Simulation summary

gas-phase reaction AsF2 → AsF + F / a collision-limit estimate on ωB97M-V//PBE0-D3(BJ) (remark: not checked against measurements) / upper-bound log10 k(p→∞) at 200 °C, with k in s⁻¹: -33.0 / upper-bound log10 k(p→∞) at 300 °C, with k in s⁻¹: -24.4 / upper-bound log10 k(p→∞) at 400 °C, with k in s⁻¹: -18.4